compound; symmetry; case; method; substitution energy E_sub [eV]
InGa2AlO6; R3; Hg substituting for Al, 1 in 4; MACE-MPA-0 (machine-learned potential); 7.92
triclinic AlGa2In3P6; P1, triclinic; substitutional Hg on the In site (site 1 of 2), 1 out of 9; DFT-PBEsol; 1.35